## Cu2SiS2Se (Imm2, No. 44)
GGA-PBEsol results
compression modulus: 87 GPa

## Zn3InO4 (I-42m, No. 121)
SevenNet-0 (machine-learned potential) results
compression modulus: 112 GPa

## In7P4Sb3 (R3m)
GGA-PBEsol results
compression modulus: 53 GPa

## Zr2VRe (R-3m)
SevenNet-l3i5 (machine-learned potential) results
compression modulus: 145 GPa